With r2SCAN+rVV10, we obtain for the reaction Ta-N + H2 → Ta-H + H-N of one molecule with one Ta-N bond in amorphous phase of Ta$_{3}$N$_{5}$ (at one 2.2 Å bond picked for a low transition state and for a low product, with the attacked Ta bonded to 6 N, and the leaving N to 3 Ta at angles of 94° and 172° to the bond) (remark: a learned potential made the glass; the attacked bond doesn't fully break) a zero-point energy (ZPE) contribution to the transition state energy, referenced to the isolated molecule and the empty glass of 0.12 eV. Calculations on the reaction O-H* + AlMe3 → O-AlMe2* + CH4 (first ligand exchange) on GaN(0001), with OH on three in four of the top Ga atoms and H2O on the rest (1.05 nm² cell) with r2SCAN+rVV10 (remark: the polar slab has an unscreened field) yield a zero-point correction to E$_{TS}$, with the separated reactants as the zero of energy of -0.01 eV and a zero-point energy correction to the reaction energy from the separated reactants to the separated products of 0.07 eV. With r2SCAN+rVV10, we obtain for the reaction Ge-O + HBr → Ge-Br + H-O of one molecule with one Ge-O bond in amorphous phase of GeO$_{2}$ (at one 1.74 Å bond picked for a low product, with the attacked Ge bonded to 4 O, and the leaving O to 2 Ge at an angle of 136° to the bond) (remark: a learned potential made the glass; the attacked bond doesn't fully break) a zero-point energy (ZPE) contribution to the transition state energy, referenced to the isolated molecule and the empty glass of 0.00 eV and a ZPE(products) − ZPE(free reactant molecule) − ZPE(empty glass) of 0.15 eV. Calculations on the reaction W-O + HCl → W-Cl + H-O of one molecule with one W-O bond in amorphous phase of WO$_{3}$ (at one 1.7 Å bond picked for a low transition state, with the attacked W bonded to 5 O, and the leaving O to 1 W) with r2SCAN+rVV10 (remark: a learned potential made the glass; other bonds change too; its cells are open ones, with large voids; rough, as the saddle's unstable mode wasn't resolved; the attacked bond doesn't fully break) yield a zero-point energy (ZPE) contribution to the transition state energy, referenced to the isolated molecule and the empty glass of 0.02 eV. Calculations on the reaction O-Co(EtCp)* + H2O → O-Co(OH)* + EtCpH (co-reactant's ligand exchange; following O-H* + Co(EtCp)2 → O-Co(EtCp)* + EtCpH; the grafted Co is bonded to one O and one OH of the surface) on α-cristobalite SiO$_{2}$(101) surface with a single-silanol density of 4.9 nm⁻² (1.63 nm² cell) with r2SCAN+rVV10 yield a zero-point correction to E$_{TS}$, with the separated reactants as the zero of energy of -0.04 eV and a zero-point energy correction to the reaction energy from the separated reactants to the separated products of 0.04 eV. Calculations on the reaction B-N + H2S → B-SH + H-N of one molecule with one B-N bond in amorphous sp²-bonded BN (at one 1.42 Å bond picked as typical, with the attacked B bonded to 3 N, and the leaving N to 3 B at angles of 102° and 115° to the bond) with r2SCAN+rVV10 (remark: the glass is a bond-switching model; the attacked bond doesn't fully break) yield a zero-point energy (ZPE) contribution to the transition state energy, referenced to the isolated molecule and the empty glass of 0.02 eV and a ZPE(products) − ZPE(free reactant molecule) − ZPE(empty glass) of 0.20 eV. Calculations on the reaction Si-O + HBr → Si-Br + H-O of one molecule with one Si-O bond in fluorosilicate glass (SiOF) with 7% F (modelled as Si36F8O68) (at one 1.59 Å bond picked as typical, with the attacked Si bonded to 1 F and 3 O, and the leaving O to 2 Si at an angle of 153° to the bond) with r2SCAN+rVV10 (remark: the glass is a bond-switching model; the attacked bond doesn't fully break) yield a zero-point energy (ZPE) contribution to the transition state energy, referenced to the isolated molecule and the empty glass of 0.12 eV and a ZPE(products) − ZPE(free reactant molecule) − ZPE(empty glass) of 0.15 eV. With r2SCAN+rVV10, we obtain for the etch step COF2(g) → COF (on 1 Ge) + F (on 1 Ge) (COF2 breaking its C-F bond) on Ge(100) (clean, p(2×2), buckled dimers) (1.28 nm² cell) (remark: the saddle covers only a later part of the step) a ZPE correction to E$_{TS}$ (referenced to the separated reactants) of -0.03 eV. Calculations on the reaction Al-O + H2 → Al-H + H-O of one molecule with one Al-O bond in amorphous phase of Zr$_{2}$Al$_{2}$O$_{7}$ (at one 2.08 Å bond picked as typical, with the attacked Al bonded to 5 O, and the leaving O to 2 Al and 2 Zr at angles of 91°, 94° and 109° to the bond) with r2SCAN+rVV10 (remark: a learned potential made the glass; other bonds change too; a higher saddle may lie on the way) yield a zero-point energy (ZPE) contribution to the transition state energy, referenced to the isolated molecule and the empty glass of 0.19 eV. Calculations on the etch step *NH + HCl(g) → Cl (on 2 W) + *NH-H (HCl splitting its H-Cl bond; once the site has reacted with 1 HCl) on bare tetragonal W2N(001), of the β-Mo2N type (1.46 nm² cell) with r2SCAN+rVV10 (remark: the reference surface relaxed to a lower form; the saddle covers only a later part of the step; the surface is metastable, as it has a lower form) yield a ZPE(TS) − ZPE(separated reactants) of 0.05 eV. Calculations on the reaction P(SiH3)3(g) → P(SiH3)2* + SiH3* (dissociative adsorption; P(SiH3)2 goes to the Si adatom and SiH3 to the Si rest atom) at an adatom and the nearest rest atom (bare Si and bare Si) on clean adatom-covered Si(111)-(2×2) surface (1.54 nm² cell) with r2SCAN+rVV10 yield a zero-point correction to E$_{TS}$, with the separated reactants as the zero of energy of 0.02 eV and a zero-point correction to ΔE$_{rxn}$, from the separated reactants to the product of 0.02 eV.